Within r²SCAN, Al₂O₃ (alumina) (R3̄c) (corundum-type structure, in shear on (01-12) along [0-111], other stresses relaxed) is found to have a minimum Al–O distance at maximum stress among atoms that are neighbors in the unstrained crystal of 1.78 Å and a largest separation of initially neighbouring aluminum and oxygen atoms at the highest stress reached of 2.19 Å.

gaseous Al(O2CH)⁻ (doublet, rearranged, anion of: (formato)aluminium) was studied in ωB97X-D3(BJ) (remark: the ion is at best metastable), where its Al-O distance (min.) equals 1.850 Å.

Within PBE0-D3(BJ), gaseous Al(thd)3 (thd: 2,2,6,6-tetramethyl-3,5-heptanedionato) is found to have a minimum Al-O distance from the central atom to a ligand of 1.872 Å, a longest Al–O distance from central atom to ligand of 1.878 Å, an IAO atomic charge at the Al center of 1.29 e and a q(Al) of the central atom from Bader analysis of 2.60 e.

gaseous Al(OEt)2 (name: diethoxoaluminium) was studied in ωB97X-D3(BJ), where its length of the shortest bond between central Al and ligand O equals 1.693 Å, its longest Al(center)–O(ligand) distance equals 1.698 Å and its angle O-Al-O equals 118 degrees.